{"compound": "monoclinic Dy2O3", "system": "S dopant on an O site, site 2a at 0 0 0", "method": "r²SCAN with HSE06 band edges", "remark": "further charges may be stable", "unpaired electrons (charge +3)": 1, "unpaired electrons (charge +2)": 0.00, "unpaired electrons (charge +1)": 1, "unpaired electrons (charge 0)": 0.00, "unpaired electrons (charge -2)": 0.00}